Simulation summary

We ran PBEsol on RbAuTeSe₂ in C2/c and found that its transverse elastic wave velocity in the polycrystal is 1.158 km/s and its Debye temperature derived from elastic moduli is 123.9 K. We ran SevenNet-0 (machine-learned potential) on SrMgIn4Pd2 in Immm and found that its transverse elastic wave velocity in the polycrystal is 1.370 km/s and its Debye temperature derived from elastic moduli is 160.6 K. When CsKRb₂Li₄Te₄ in I4mm is calculated with optPBE-vdW, the transverse elastic wave velocity in the polycrystal is 1.671 km/s and the Debye temperature derived from elastic moduli is 172.6 K. When MgCdAs₄ in F222 is calculated with r2SCAN, the transverse elastic wave velocity in the polycrystal is 2.068 km/s and the Debye temperature derived from elastic moduli is 235.7 K. When Ga2B2P3Sb in R3m is calculated with PBEsol, the transverse elastic wave velocity in the polycrystal is 3.901 km/s and the Debye temperature derived from elastic moduli is 496.6 K. We ran EAM (force field) on Ta₆NiPt in Pm3̄ and found that its transverse elastic wave velocity in the polycrystal is 1.633 km/s and its Debye temperature derived from elastic moduli is 211.6 K. We ran PET-OMat-S+D3(BJ) (machine-learned potential) on MgCd₂ZnS₄ in P4̄2m and found that its transverse elastic wave velocity in the polycrystal is 2.253 km/s and its Debye temperature derived from elastic moduli is 265.7 K. When Ga₃PAs₂ in Imm2 is calculated with r2SCAN, the transverse elastic wave velocity in the polycrystal is 3.212 km/s and the Debye temperature derived from elastic moduli is 378.8 K.